First-principles data

Within PBE, the neutral V_Al defect (next to 3 As and 1 P) in Al₂PAs (space group Pmn2₁) (32-atom cell, from the pure elements) (remark: doubtful: it includes the strain energy of another functional's geometry) is found to have a formation energy E_f of 4.19 eV.
Within PBEsol, Cd8TeS3Se4 (space group R3m) is found to have an electron band mass of 0.06 m_e.
Cd substituting for In in a sheet of InGaSe2 (1 in 9) was studied in vdW-DF-C09 (remark: doubtful: a missing or small moment may come from starting with too little spin, or none), where its total spin magnetic moment of the cell equals 0.000 μ_B and its highest spin magnetic moment among all atomic sites equals 0.000 μ_B.
Within PBEsol, the (001) surface of CrB-type NbB (space group Cmcm) (6.3 Å film) is found to have a work function of 3.61 eV. Experimentally, NbB (Cmcm) has a work function of 3.58 eV (extrapolated to 0 K from linear high-temperature dependence).